Formula, Case, Method, Average length of the stretching bonds [Å]
α-cristobalite SiO2(101) with 4.9 single silanols per nm², "band of the O-H stretch of weakly hydrogen-bonded OH bonded to Si (the higher in wavenumber of 2 such; 2 modes per cell) at the reacting site before the step O-SiMe3* + Si2Cl6 → O-Si(SiCl3)Cl2* + SiMe3Cl (earlier: SiMe3(NMe2) binds at O-H and loses NMe2 as HNMe2; SiCl3 = trichlorosilyl), 1.6 nm² cell", rev-vdW-DF2, 0.977